Computed values

- RhAgP2O8 (C2/m), neutral P vacancy, 36-atom cell, from the pure elements: r2SCAN meta-GGA (remark: doubtful: it includes the strain energy of another functional's geometry) defect formation energy 9.6 eV
- Rh2Pt (I4/mmm), neutral Rh vacancy, 27-atom cell, Pt-rich: SevenNet-l3i5 (machine-learned potential) defect formation energy 0.8 eV
- NiTiBaP2 (I-4m2), neutral Ti-on-Ni antisite defect, 25-atom supercell, referenced to the pure elements: TPSS (remark: doubtful: it includes the strain energy of another functional's geometry) defect formation energy 0.3 eV
- BaCrSeO6 (C2), neutral Ba interstitial, 27-atom cell, from the pure elements: DFT (PBEsol) defect formation energy -1.4 eV
- Ca2ScAg3 (P4/mmm), neutral Ag vacancy (13-fold site), 24-atom cell, from the pure elements: r2SCAN+D3(BJ) defect formation energy 1.4 eV
- Bi4GaCa2 (I4/mmm), neutral Ca vacancy, 28-atom supercell, referenced to the pure elements: PET-MAD-S 1.6 (machine-learned potential) defect formation energy 2.6 eV
- NbCu3S3Se (R3m), neutral S vacancy, 32-atom supercell, referenced to the pure elements: vdW-DF3-opt2 (remark: doubtful: it includes the strain energy of another functional's geometry) defect formation energy 4.1 eV
- MoTiB4 (P6/mmm), neutral B vacancy, 24-atom supercell, referenced to the pure elements: r2SCAN meta-GGA defect formation energy 0.7 eV
- Zn3Pd5Sr4 (P-6m2), neutral Zn vacancy (site 1 of 2), 36-atom supercell, referenced to the pure elements: HSE06 hybrid DFT (remark: doubtful: it includes the strain energy of another functional's geometry) defect formation energy 0.9 eV
- AlHf3N2 (P63/mmc), neutral Hf-on-Al antisite defect, 48-atom supercell, referenced to the pure elements: HSE06 hybrid DFT (remark: doubtful: it includes the strain energy of another functional's geometry) defect formation energy 0.7 eV
- Ga2In4PAs5 (P1), neutral In vacancy (site 1 of 4), 36-atom supercell, referenced to the pure elements: HSE06 hybrid DFT (remark: doubtful: it includes the strain energy of another functional's geometry) defect formation energy 4.1 eV
- AlAu2Y3 (P4/mmm), neutral Al-on-Au antisite defect, 24-atom supercell, referenced to the pure elements: HSE06 hybrid DFT (remark: doubtful: it includes the strain energy of another functional's geometry) defect formation energy 0.9 eV
- CuMnFe4O8 (F-43m), neutral Cu-on-Fe antisite, 28-atom cell, from the pure elements: DFT (PBEsol) (remark: doubtful) defect formation energy 1.6 eV
- Au2CoSc3 (P4/mmm), neutral Sc-on-Co antisite defect, 24-atom supercell, referenced to the pure elements: DFT (PBEsol) defect formation energy 1.6 eV
- PtSeTe (P-3m1), neutral Pt vacancy (next to 3 Se and 3 Te), 36-atom supercell, referenced to the pure elements: r2SCAN+SOC (remark: doubtful: it includes the strain energy of another functional's geometry) defect formation energy 2.0 eV
- ZnNi6Fe (P4/mmm), neutral Ni vacancy (next to 4 Fe and 8 Ni), 32-atom supercell, referenced to the pure elements: DFT (PBEsol) defect formation energy 2.0 eV
- Y2ZnMnO6 (C2/m), neutral Zn vacancy, 40-atom cell, from the pure elements: MS-PBEl (remark: doubtful: it includes the strain energy of another functional's geometry) defect formation energy 4.6 eV
- RuMnV6 (Amm2), neutral vanadium-on-Ru antisite defect, 32-atom supercell, referenced to the pure elements: DFT (PBEsol) defect formation energy 1.1 eV
- Ga6PAs5 (R3), neutral P-on-As antisite defect (site 1 of 3), 24-atom supercell, referenced to the pure elements: HSE06 hybrid DFT (remark: doubtful: it includes the strain energy of another functional's geometry) defect formation energy 0.0 eV
- Sc6SbAs3S2 (P-1), neutral As-on-Sc antisite defect (next to 3 As and 3 S), 36-atom supercell, referenced to the pure elements: HSE06 hybrid DFT (remark: doubtful: it includes the strain energy of another functional's geometry) defect formation energy 4.3 eV
- K2B2Se7 (P-1), neutral B vacancy, 44-atom supercell, referenced to the pure elements: HSE06 hybrid DFT defect formation energy 2.3 eV
- AlGa6P5As2 (Cm), neutral As vacancy (site 2 of 2), 42-atom supercell, referenced to the pure elements: PBEsol+D3(BJ) (remark: doubtful: it includes the strain energy of another functional's geometry) defect formation energy 3.5 eV
- Pt5Al (P-62m), neutral H interstitial, 36-atom cell, Al-rich: r2SCAN meta-GGA defect formation energy 0.7 eV
- La2Pd3AgP4 (P-4m2), neutral Pd-on-Ag antisite, 40-atom cell, from the pure elements: DFT (PBEsol) defect formation energy -1.1 eV
- ordered Mg0.75Zn0.25O (C2/c), neutral Zn-on-Mg antisite defect (site 2 of 2), 32-atom supercell, referenced to the pure elements: optPBE-vdW (remark: doubtful: it includes the strain energy of another functional's geometry) defect formation energy 3.1 eV
- InZnAu14 (P4/mmm), neutral interstitial In, 32-atom supercell, referenced to the pure elements: DFT (PBEsol) (remark: doubtful: the cell, or its vacuum, may be too small for this result) defect formation energy 2.8 eV
- Pt14RhW (P4/mmm), neutral Rh-on-Pt antisite defect (site 5 of 5), 32-atom supercell, referenced to the pure elements: PET-OMat-S (machine-learned potential) defect formation energy 0.0 eV
- Ni5V3 (Pbam), neutral vanadium-on-Ni antisite defect (site 3 of 3), 32-atom cell, Ni-rich growth conditions: HSE06 hybrid DFT (remark: doubtful: it includes the strain energy of another functional's geometry) defect formation energy 0.7 eV
- Al3Ir2 (P-3m1), neutral Al-on-Ir antisite defect, 45-atom cell, Al-rich growth conditions: SCAN+rVV10 (remark: doubtful: it includes the strain energy of another functional's geometry) defect formation energy -1.5 eV
- HfBa6O8 (Fm-3m), neutral Ar interstitial, 30-atom supercell, referenced to the pure elements: MS1 (remark: doubtful: it includes the strain energy of another functional's geometry) defect formation energy 0.4 eV
- Si8CGe7 (Pmm2), neutral Ge vacancy (site 3 of 5), 32-atom cell, from the pure elements: DFT-LDA (remark: doubtful: it includes the strain energy of another functional's geometry) defect formation energy 2.7 eV
- SrS2 (strontium disulfide) (C2/c), neutral S vacancy, 24-atom cell, Sr-rich growth conditions: HSE06 hybrid DFT (remark: doubtful: it includes the strain energy of another functional's geometry) defect formation energy -1.5 eV